DFT results

According to r2SCAN+rVV10, tetragonal Ni11Ge2Te4 (P4mm) has a total spin magnetic moment with spin-orbit coupling of 0.22 μB per formula unit.
At the r²SCAN level, Ba6RuAu (R-3) shows a total spin magnetic moment with spin-orbit coupling of 1.09 μB per formula unit.
According to r2SCAN+rVV10, monoclinic Bi2Ca6P (P21/c) has a total spin magnetic moment with spin-orbit coupling of 0.95 μB per formula unit.
According to r²SCAN, orthorhombic AuAg7F12 (Immm) has a total spin magnetic moment with spin-orbit coupling of 0.08 μB per formula unit.
At the r2SCAN+rVV10 level, tetragonal Bi8Rh3La4 (P-4m2) shows a total spin magnetic moment with spin-orbit coupling of 0.93 μB per formula unit.
At the r²SCAN level, orthorhombic Sn2TaTi3 (Cmmm) shows a total spin magnetic moment with spin-orbit coupling of 0.73 μB per formula unit.
According to r²SCAN, orthorhombic Ir7Fe5 (Cmmm) has a total spin magnetic moment with spin-orbit coupling of 2.19 μB per formula unit.
According to r²SCAN, monoclinic Au2Pt3Pd3 (C2/m) has a total spin magnetic moment with spin-orbit coupling of 0.00 μB per formula unit.
According to r²SCAN, tetragonal GaNi14Sb (P4/mmm) has a total spin magnetic moment with spin-orbit coupling of 7.46 μB per formula unit.
At the r²SCAN level, BaCa2Au (Cmcm) shows a total spin magnetic moment with spin-orbit coupling of 0.16 μB per formula unit.
At the r2SCAN+rVV10 level, tetragonal Bi2CoLa4 (I4/mmm) shows a total spin magnetic moment with spin-orbit coupling of 0.58 μB per formula unit.
According to r²SCAN, rhombohedral TaNb3P6O24 (R3) has a total spin magnetic moment with spin-orbit coupling of 1.99 μB per formula unit.
According to r²SCAN, orthorhombic Ru5Nb6Ta (Cmmm) has a total spin magnetic moment with spin-orbit coupling of 0.00 μB per formula unit.
According to r²SCAN, hexagonal Sn2CuSc6 (P-62m) has a total spin magnetic moment with spin-orbit coupling of 4.23 μB per formula unit.
According to r²SCAN, rhombohedral Nb8ZrHf3 (R3m) has a total spin magnetic moment with spin-orbit coupling of 0.00 μB per formula unit.
At the r²SCAN level, rhombohedral Sn2Ir3Ti2 (R3m) shows a total spin magnetic moment with spin-orbit coupling of 0.95 μB per formula unit.
According to r²SCAN, monoclinic SnKCs2F8 (P2/m) has a total spin magnetic moment with spin-orbit coupling of 1.00 μB per formula unit.
At the r2SCAN+U level, triclinic Li4Mn3SbP4O16 (P1) shows a total spin magnetic moment with spin-orbit coupling of 4.00 μB per formula unit.
At the r2SCAN+U level, triclinic Pu3MgK2O12 (P-1) shows a total spin magnetic moment with spin-orbit coupling of 1.89 μB per formula unit.
According to r2SCAN+U, rhombohedral Mn2MgBiO6 (R3) has a total spin magnetic moment with spin-orbit coupling of 6.99 μB per formula unit.
At the r²SCAN level, monoclinic Y8C4Bi (C2/m) shows a total spin magnetic moment with spin-orbit coupling of 3.50 μB per formula unit.
At the r²SCAN level, orthorhombic SnInLa4O (Cmcm) shows a total spin magnetic moment with spin-orbit coupling of 0.36 μB per formula unit.
According to r²SCAN, tetragonal IrRh3Ca2Sb4 (P-4m2) has a total spin magnetic moment with spin-orbit coupling of 0.19 μB per formula unit.
According to r²SCAN, monoclinic Sn4Sr3Ba2 (P21/c) has a total spin magnetic moment with spin-orbit coupling of 0.68 μB per formula unit.
At the r²SCAN level, tetragonal SnAu4Sc5 (P4/mmm) shows a total spin magnetic moment with spin-orbit coupling of 0.29 μB per formula unit.
At the r²SCAN level, tetragonal InNi4Yb7Ge12 (P4/m) shows a total spin magnetic moment with spin-orbit coupling of 0.64 μB per formula unit.
According to r²SCAN, orthorhombic PtRh2V3 (Imma) has a total spin magnetic moment with spin-orbit coupling of 0.34 μB per formula unit.
According to r2SCAN+rVV10, monoclinic Ca6Sb2PS (P21/c) has a total spin magnetic moment with spin-orbit coupling of 1.00 μB per formula unit.
At the r²SCAN level, tetragonal IrMoV14 (P4/mmm) shows a total spin magnetic moment with spin-orbit coupling of 2.84 μB per formula unit.
According to r2SCAN+rVV10, orthorhombic Y7Te2 (Pnma) has a total spin magnetic moment with spin-orbit coupling of 0.39 μB per formula unit.
At the r²SCAN level, orthorhombic CuY4Te (Pnma) shows a total spin magnetic moment with spin-orbit coupling of 1.78 μB per formula unit.
At the r2SCAN+rVV10 level, Y5Zn2Te2 (Cmce) shows a total spin magnetic moment with spin-orbit coupling of 0.82 μB per formula unit.